{"formula": "C₈H₁₈N₂O₄", "sg": "C2/m", "xc": "G0W0+BSE", "binding energy of the lowest Q = 0 exciton [eV]": 3.557, "energy of the first bright exciton [eV]": 7.117, "refractive index n at 589 nm with electron-hole interaction": 1.604}
{"formula": "beta-acetonitrile (C₂H₃N)", "case": "2 GPa", "xc": "G0W0+BSE", "binding energy of the lowest Q = 0 exciton [eV]": 3.180, "energy of the first bright exciton [eV]": 7.747, "refractive index n at 589 nm with electron-hole interaction": 1.585}
{"formula": "CH₄N₂O", "sg": "Pnma", "xc": "HSE06+BSE", "binding energy of the lowest Q = 0 exciton [eV]": 2.688, "energy of the first bright exciton [eV]": 5.186, "refractive index n at 589 nm with electron-hole interaction": 1.693}
{"formula": "NbAlF₈", "sg": "Amm2", "xc": "G0W0+BSE", "binding energy of the lowest Q = 0 exciton [eV]": 3.025, "refractive index n at 589 nm with electron-hole interaction": 1.403}